{"formula": "ordered HfGe0.5Si0.5O4", "sg": "C2/m", "xc": "GGA-PBE", "E_f [eV per atom]": -2.7}
{"formula": "TiHfN", "sg": "Cmmm", "xc": "GGA-PBE", "remark": "doubtful: it includes the strain energy of another functional's geometry", "E_f [eV per atom]": -1.3}
{"formula": "BiSbSTe2", "sg": "R3m", "case": "ultrathin sheet, 1L", "xc": "PBE+D3(BJ)", "E_f [eV per atom]": -0.1}
{"formula": "ordered Nb0.5Ta0.5TiO4", "sg": "C2/m", "xc": "MACE-MPA-0 (machine-learned potential)", "E_f [eV per atom]": -3.0}
{"formula": "Cd12S10TeSe", "sg": "P1", "xc": "DFT-LDA", "remark": "doubtful: it includes the strain energy of another functional's geometry", "E_f [eV per atom]": -0.6}
{"formula": "Al3In2ScN6", "sg": "P31m", "xc": "LAK", "remark": "doubtful: it includes the strain energy of another functional's geometry", "E_f [eV per atom]": -1.0}
{"formula": "ordered GaP0.4As0.6", "sg": "R3m", "xc": "r²SCAN", "E_f [eV per atom]": -0.5}
{"formula": "Zn5MgO6", "sg": "P-3m1", "xc": "optB88-vdW", "E_f [eV per atom]": -1.8}
{"formula": "ordered Na0.5Li0.5TaO3", "sg": "Cmmm", "xc": "GGA-PBEsol", "remark": "doubtful: it includes the strain energy of another functional's geometry", "E_f [eV per atom]": -2.7}
{"formula": "Ga4In2Se3S3", "sg": "Cm", "case": "ultrathin sheet, 1L", "xc": "PBE+D3(BJ)", "E_f [eV per atom]": -0.5}
{"formula": "Ni4CoSi5", "sg": "Cmmm", "xc": "MACE-MPA-0 (machine-learned potential)", "E_f [eV per atom]": -0.3}
{"formula": "ordered CrMo0.5W0.5N2", "sg": "Fmm2", "xc": "DFT-LDA", "remark": "doubtful", "E_f [eV per atom]": -0.8}